C15 ScAl2 by r2SCAN -> ΔEf -0.5 eV per atom; vs measured: formation enthalpy = -141.6 kJ/mol (reaction calorimetry)